First-principles data

CoAg (Cmmm, #65)
functional: PET-OMat-S (machine-learned potential)
enthalpy of formation: 0.47 eV per atom

Ba2OS (R-3m, #166)
functional: WC
enthalpy of formation: -2.53 eV per atom

Ba2ZrTiO6 (P4/mmm, #123), started as P4/mmm
functional: BLYP
enthalpy of formation: -3.51 eV per atom

SrMgOS (R3m, #160)
functional: DFT-PBE
enthalpy of formation: -2.13 eV per atom

PtCu3Al6 (Pm, #6)
functional: DFT (r2SCAN)
remark: doubtful: it includes the strain energy of another functional's geometry
enthalpy of formation: -0.42 eV per atom

TaN (P63mc, #186)
functional: rSCAN
remark: doubtful: it includes the strain energy of another functional's geometry
enthalpy of formation: -0.94 eV per atom
expt.: TaN (hexagonal): formation enthalpy -252.5 kJ/mol

LaGaSe3 (R-3c, #167)
functional: DFT-PBE
enthalpy of formation: -1.10 eV per atom

PbTaCSn (P3m1, #156)
functional: rev-vdW-DF2
enthalpy of formation: 0.57 eV per atom

BiSbSTe2 (R3m, #160)
functional: revTPSS
remark: doubtful: it includes the strain energy of another functional's geometry
enthalpy of formation: 0.03 eV per atom

PbGeSi2O8 (C2, #5)
functional: DFT-PBEsol
enthalpy of formation: -1.99 eV per atom

Mg3ZnO4 (Pm-3m, #221)
functional: DFT-PBEsol
enthalpy of formation: -2.42 eV per atom

Ru2CoNiSi8 (R3m)
functional: DFT (r2SCAN)
remark: doubtful: it includes the strain energy of another functional's geometry
enthalpy of formation: -0.34 eV per atom